* Ce-doped Pca21 ZrO2, 6.25% of cation sites, with (010)-layered dopants occupying adjacent cation planes in sequence, stress-free, Zr30Ce2O64 cell, uniform polarization reversal through the tetragonal structure: r2SCAN+rVV10 average displacement of the anions with respect to the cations 0.561 Å, path-averaged dynamical charge of the anion -1.96 e